When the reaction O-H* + B2H6 → O-BH2* + BH3* + H2 (with further changes of bonds) on amorphous SiO2 with a methylated surface, used as a model of SiOCH, having 2.8 Si-CH3 and 1.4 OH per square nanometer (1.45 nm² of surface per supercell) is calculated with ωB97M-V//r2SCAN+rVV10 (remark: not checked against measurements; one patch of a glass that a learned potential made; the slab may have a lower form), the reaction energy (from the separated reactants to the separated products, with the surface annealed) is -0.01 eV. We ran HSE06 at r2SCAN's lattice on H_i-O_i in monoclinic HfO2 (q = -1, point group C1) and found that its bond length H-O (at the defect) is 0.961 Å and its distance H···O (to the nearest acceptor that the defect's H faces) is 1.935 Å. When ferroelectric orthorhombic (Pca2_1) ZrO2(001) sandwiched between short-circuited Co-terminated CoSi2(001) electrodes (8 cation planes thick, fluorite-type CoSi2 strained to fit the film, abrupt single-domain model, polarization counted from cubic fluorite, planes counted from the interface that the polarization points away from) is calculated with r2SCAN+rVV10 (remark: not checked against measurements), the density of states at the Fermi level in cation plane 7 is 0.0051 per eV per cation and the density of states at the Fermi level in cation plane 8 is 0.068 per eV per cation. We ran r2SCAN on an O atom (bonded to 3 In and 1 Ga; to 3 In without the defect; 3.59 Å from the defect) at interstitial H (charge -1; as H on metal; nearest metals Zn at 1.6 Å, Zn at 1.7 Å, In at 3.2 Å, In at 3.4 Å and Zn at 3.4 Å) in amorphous InGaZnO4 of low density (5.53 g/cm³) (remark: not checked against measurements; a learned potential made the glass; usually not the lowest form at this charge; without the cell's charged background, about 0.2 eV higher per unit of positive charge; with the core hole its sign may differ) and found that its initial-state O 1s binding-energy shift (relative to its element's mean in the defect-free film) is 0.15 eV and its initial-state O 1s binding-energy shift (relative to the same atom without the defect) is 0.26 eV.